formula; space group; method; electron effective mass m* [m₀]
Y4N2Te2S; C2/m; DFT-r2SCAN; 0.77
EuYbH2Br2; P4mm; DFT-r2SCAN; 0.45
C10H10N4OS; P-1; r2SCAN+rVV10; 2.70
In2SnTe4; I-4; r2SCAN+rVV10; 0.31
RbK2CdCl5; Immm; r2SCAN+rVV10; 0.53
Ca4SnS5; I4; DFT-r2SCAN; 0.48
Rb2MnVF6; Fm-3m; r2SCAN+U; 0.50
Na2MgZnBi2; Ibam; r2SCAN+rVV10; 0.35
vanadyl molybdate; Cm; r2SCAN+U+rVV10; 6.80
CsFeP2S7; C2; r2SCAN+rVV10; 6.00
K3Np2PuSe6; C2/m; r2SCAN+rVV10; 11.00
CaCuGe2O6; P21/c; DFT-r2SCAN; 42.00